Simulation summary

Within r2SCAN+rVV10, ordered SnTe0.5Se0.5 in Pmc21 is found to have a nearest neighbours (Sn–Se) of 2.73 Å and a nearest neighbours (Sn–Te) of 2.96 Å.
Sr2Ag3Zn5 in Ibam was studied in r²SCAN, where its electrons per atom (filled shells, Ag 4d) equals 9.9, its band centre from the Fermi level (filled shells, Ag 4d) equals -5.13 eV, its electrons per atom (filled shells, Zn 3d) equals 10 and its band centre from the Fermi level (filled shells, Zn 3d) equals -7.49 eV.
C15H24CrN3 in R3 was studied in r2SCAN+rVV10, where its electron density of states mass equals 11 m_e, its effective density of conduction states at 300 K equals 8.6e+20 per cm³, its distance to the next conduction band of its spin equals 0.00 eV, its distance to the conduction bottom of the other spin equals 0.86 eV, its hole mass equals 40 m_e and its hole density of states mass equals 11 m_e.
CsLiPuCl5 in C2/c was studied in r2SCAN+rVV10, where its mean electron effective mass equals 16.00 electron masses.
C23H22BrN3O3 in P1 was studied in r2SCAN+rVV10 shifted to the HSE06 gap, where its onset of direct absorption at 1 per μm equals 4.44 eV, its calculated onset above band gap equals 0.06 eV, its onset of direct absorption at 10 per μm equals 5.40 eV, its direct absorption at 589 nm equals 0.00 per μm and its efficiency of an ideal solar cell 0.5 μm thick by direct absorption equals 0.0 %.
Sr2GaGe6 in C2/m was studied in r²SCAN, where its plasma frequency equals 2.61 eV, its rms Fermi velocity equals 5.74 ×10⁵ m/s, its resistivity times mean free path equals 44.1 ×10⁻¹⁶ Ω m², its lowest plasma frequency equals 1.40 eV, its highest plasma frequency equals 3.52 eV and its resistivity times mean free path along best axis equals 26.5 ×10⁻¹⁶ Ω m².
Within HSE, AlSn4Se6 in P1 is found to have a calculated least direct gap of 0.97 eV, a calculated band gap with spin-orbit coupling of 0.74 eV and a calculated least direct gap with spin-orbit coupling of 0.89 eV.
Within r²SCAN, CdO in R3m is found to have an electron mass (in the ab plane) of 0.058 m_e and an electron mass (along c) of 0.078 m_e. As measured, CdO (Fm-3m) has an electron mass of 0.14 m_e.